DyYO3 (C2) was studied in r²SCAN, where its G equals 67 GPa and its tensile modulus equals 175 GPa.
Within r2SCAN+rVV10, Na<sub>10</sub>SrSn<sub>12</sub> intermetallic (I-43m, cubic) is found to have a G of 12 GPa and a tensile modulus of 32 GPa.
ordered MgTe<sub>0.75</sub>Se<sub>0.25</sub> (Pmm2, orthorhombic) was studied in r2SCAN+rVV10, where its G equals 14 GPa and its tensile modulus equals 38 GPa.
Sc5Tl2Bi2 (Cmce) was studied in r2SCAN+rVV10, where its G equals 36 GPa and its tensile modulus equals 93 GPa.
WC-type molybdenum monocarbide was studied in r²SCAN, where its G equals 254 GPa and its tensile modulus equals 618 GPa.
Ca<sub>3</sub>Al<sub>2</sub>P<sub>4</sub> (calcium aluminum phosphide) (C2/c, monoclinic) was studied in r2SCAN+rVV10, where its G equals 41 GPa and its tensile modulus equals 100 GPa.
DyWB<sub>4</sub> (dysprosium tungsten boride) (Pbam, orthorhombic) was studied in r²SCAN, where its G equals 208 GPa and its tensile modulus equals 481 GPa.
Within r²SCAN, NiPd<sub>2</sub>Sn<sub>4</sub> intermetallic (C2/m, monoclinic) is found to have a G of 40 GPa and a tensile modulus of 105 GPa.